Calculated properties

compound; case; theory; net magnetic moment [μB/atom]
O3-CrKS2; in the unit cell of KTiS2; WC; 0.8